Calculated properties

According to HSE06 hybrid DFT, isolated ruthenium adatom on an unsupported 2H-MoSe₂ monolayer (remark: the same atoms are lower as another defect; such sites, shapes and spins missed their lab check) has a vertical height of Ru above the outermost atomic layer of the monolayer, charge state 0 of 1.23 Å, a Bader (QTAIM) charge of the Ru atom, q = 0 of 0.18 e, a μ_spin, net, at charge -1 of 1 Bohr magnetons, a nearest-neighbour Ru–Se distance in charge state -1 of 2.29 Å, a vertical height of Ru above the outermost atomic layer of the monolayer, charge state -1 of 1.15 Å and a Bader (QTAIM) charge of the Ru atom, q = -1 of 0.03 e.